## crystal of Cu₂O with nitrogen doping of 10^18.3 per cm³, thermally annealed at 775 °C following 1100 °C growth at anion share 1 under hydrogen at 10^−2 bar
VASP (PBEsol) results
remark: hydrogen from H2 or its compound with the anion, whichever gives it the lower chemical potential; in holes, at the solubility limit
doping limit in cm⁻³ (log10): 20.81

## 10^17.9 cm⁻³ B-doped silicon grown at a temperature of 750 °C
VASP (PBEsol) results
remark: in holes, at the solubility limit
doping limit in cm⁻³ (log10): 19.32

## aluminum-doped 4H-SiC with a doping concentration of 10^19.3 cm⁻³, grown at 2000 °C and anion share 1
VASP (PBEsol with hybrid band edges) results
remark: in holes, at the solubility limit
doping limit in cm⁻³ (log10): 17.69

## ZnTe with 10^17.5 arsenic dopant atoms per cubic centimetre, synthesized at 920 °C with the anion share set to 0.38
VASP (PBEsol with hybrid band edges) results
remark: in holes, at the solubility limit
doping limit in cm⁻³ (log10): 19.26

## solid solution of 50 mol% ZnTe in CdTe, P-doped at a level of 10^17.25 cm⁻³, grown under hydrogen (10^0 bar, 1000 °C, anion share 0.75) and thermally annealed at 400 °C
VASP (PBEsol with hybrid band edges) results
remark: in holes, at the solubility limit
doping limit in cm⁻³ (log10): 18.40

## SnSe with 10^20 sodium dopant atoms per cubic centimetre, synthesized at 610 °C with the anion share set to 1
Our DFT code (r2SCAN) results
remark: in holes, at the solubility limit
doping limit in cm⁻³ (log10): 20.56

## GaAs with 10^16.2 beryllium dopant atoms per cubic centimetre, synthesized at 900 °C with the anion share set to 0
Our DFT code (r2SCAN) results
remark: in holes, at the solubility limit
doping limit in cm⁻³ (log10): 19.88

## AlAs, doped with 10^20 cm⁻³ Be, grown at 900 °C with anion share 0.7 and 10^−1 bar of hydrogen, annealed at 400 °C
VASP (PBEsol) results
remark: in holes, at the solubility limit
doping limit in cm⁻³ (log10): 20.24

## As-doped (10^18.35 cm⁻³) CdTe alloyed with 50% ZnTe and grown at 950 °C with an anion share of 0.42
VASP (PBEsol) results
remark: in holes, at the solubility limit
doping limit in cm⁻³ (log10): 19.95

## aluminum-doped germanium with a dopant concentration of 10^19.75 cm⁻³, grown at 900 °C under a hydrogen partial pressure of 10^−1.5 bar and subsequently annealed at 725 °C
VASP (PBEsol with hybrid band edges) results
remark: in holes, at the solubility limit
doping limit in cm⁻³ (log10): 20.46

## Si, doped with 10^19.8 cm⁻³ Ga, grown at 1000 °C
VASP (PBEsol) results
remark: in holes, at the solubility limit
doping limit in cm⁻³ (log10): 20.06

## solid solution of 30 mol% WS₂ in MoS₂, Nb-doped at a level of 10^20.7 cm⁻³, grown under hydrogen (10^−4 bar, 800 °C, anion share 0.75) and thermally annealed at 675 °C
Our DFT code (r2SCAN) results
remark: hydrogen from H2 or its compound with the anion, whichever gives it the lower chemical potential; in holes, at the solubility limit
doping limit in cm⁻³ (log10): 20.65